DFT results

TaNb2V3N6 (space group Amm2, No. 38) / WC (remark: doubtful: it includes the strain energy of another functional's geometry) / mixing energy relative to TaNb5N6 and TaV5N6 in the P-62m structure 22.34 meV per atom